{"formula": "PHF4", "sg": "#63", "xc": "hybrid DFT (HSE06)", "theoretical minimum direct band gap [eV]": 9.68}
{"formula": "Mn3Si", "sg": "#139", "xc": "DFT (r2SCAN)", "bulk elastic modulus [GPa]": 150}
{"formula": "C54 TiGe2", "xc": "DFT (r2SCAN)", "bulk elastic modulus [GPa]": 122}
{"formula": "CoTe3", "sg": "#58", "xc": "r2SCAN+rVV10", "heat of formation [eV per atom]": -0.1}